Simulation summary

| Compound | Symmetry | Method | Enthalpy of formation [eV per atom] | experiment |
|---|---|---|---|---|
| CdZn3S4 | P3m1 | MACE-MPA-0 (machine-learned potential) | -0.75 | - |
| Ba3V2P4O18 | P-1 | PBE+U | -2.94 | - |
| magnesium scandium tin oxide (MgSc2SnO6) | Imm2 | DFT-PBEsol | -2.75 | - |
| magnesium monoxide | Pm-3n | DFT-r2SCAN | -2.77 | MgO (Fm-3m): formation enthalpy = -597.98 kJ/mol (298 K, fine-crystalline) |
| ordered Cs0.5Li0.5Se | P6_3/mmc | PET-OMat-S (machine-learned potential) | -0.67 | - |
| HfZr2SiN4 | Pmm2 | DFT-PBEsol | -1.40 | - |
| CuNi3 | Pm-3m | DFT-PBEsol | 0.03 | - |
| intermetallic HfRhSn | P-62m | SevenNet-0 (machine-learned potential) | -0.57 | - |